crystal & case & method & remark & log10(R_Cu(111)/R_SiOCH) for uptake at 150 °C & log10(R_Cu(111)/R_SiOCH) for uptake at 250 °C \\
\hline
bare Cu(111) versus methylated amorphous SiO$_{2}$ (a model of SiOCH), with 2.8 Si-CH$_{3}$ and 1.4 OH per nm² & initial uptake of RuO4 after the inhibitor butanethiol (100 Pa; a layer with a one-molecule gap in each cell wherever it stays), p$_{precursor}$ = 10 Pa & transition-state theory on rev-vdW-DF2//r²SCAN+rVV10 (no better than guessing on published processes) & this method missed its lab check on sticking probabilities; first steps on ideal surfaces, not a film's selectivity; one patch of a glass that a learned potential made; the slab may have a lower form; this approach missed its lab check on selectivity; uptake on Cu(111) may be too high; uptake on SiOCH may be too low & 13.8 & 11.9 \\